DFT results

the gas-phase dissociative ionization e⁻ + MoCpH(CO)3 → MoCp(CO)3 + H⁺ + 2 e⁻ by PBE0-D3(BJ)//ωB97X-D3(BJ) (remark: not checked against measurements) => thermodynamic threshold (T = 0 K) 16.41 eV
single adsorbed Ru atom on Ru(0001) surface-alloyed with Pt to 25% of the top layer by r²SCAN+rVV10 (remark: this method missed its lab check on metal adatoms; the added element's arrangement is assumed) => adsorption energy relative to the free atom (negative = bound) -5.215 eV
wurtzite Al₀.₈₃Sc₀.₁₇N doped with 12.5% Y on the cation sites, cell and ions relaxed to zero stress, one Al₃₄Sc₈Y₆N₄₈ SQS cell, single ferroelectric domain by LDA (remark: not checked against measurements) => piezoelectric coefficient e33 2.52 C/m2, piezoelectric coefficient e31 -0.80 C/m2, piezoelectric coefficient e15 -0.33 C/m2, e31,f -2.36 C/m2
polar orthorhombic (Pca21) ZrO2 with Mg on 3.12% of the cation sites and Ta on 6.25% of the cation sites, stress-free, one quasi-random Zr29Ta2MgO64 cell by HSE06 (remark: not checked against measurements) => B_H 199 GPa, Hill shear modulus, G_H 106 GPa